{"formula": "BN", "case": "recoiling B atom, hexagonal BN structure, bonded to 3 N, 192-atom cell at 0 K, at r2SCAN+rVV10's lattice, kicked about 3° off [10-10], 59° from pointing at a bonded neighbour, on a line that passes 0.1 Å from the N atom 2.9 Å ahead, one trajectory after a recoil of 67.5 eV", "xc": "r²SCAN molecular dynamics", "time of the highest potential energy [fs]": 21.6, "distance of the struck atom from its site (at the highest potential energy) [Å]": 2.00, "closest B-B approach in the cell [Å]": 1.32, "closest B-N approach in the cell [Å]": 0.80, "closest N-N approach in the cell [Å]": 1.42}
{"formula": "ordered In0.5Ga0.5As", "case": "Ga knock-on, CuAu-type ordered zincblende, As_4 first-neighbour shell, 144 atoms, T = 0 K, direction [0.33 -1 -0.5] at 25° to the closest bond, passing 1.0 Å from the As atom 2.3 Å ahead, one MD run with a 11.9 eV recoil", "xc": "r²SCAN molecular dynamics", "time of the highest potential energy [fs]": 191.7, "distance of the struck atom from its site (at the highest potential energy) [Å]": 2.62, "closest As-As approach in the cell [Å]": 2.29, "closest As-Ga approach in the cell [Å]": 1.80, "closest As-In approach in the cell [Å]": 2.37, "closest Ga-Ga approach in the cell [Å]": 2.33}
{"formula": "HfO2", "case": "O knock-on, monoclinic baddeleyite, a < b < c, β = 99°, PKA coordinated by 3 Hf, 192-atom supercell at 0 K, recoil direction about 3° from [100] and 34° from the direction to a bonded neighbor, impact parameter 1.1 Å to the O atom 2.8 Å ahead, single trajectory at a PKA energy of 27.1 eV", "xc": "r²SCAN molecular dynamics", "time of the highest potential energy [fs]": 32.1, "distance of the struck atom from its site (at the highest potential energy) [Å]": 3.61, "closest Hf-Hf approach in the cell [Å]": 2.94, "closest Hf-O approach in the cell [Å]": 1.43, "closest O-O approach in the cell [Å]": 1.41}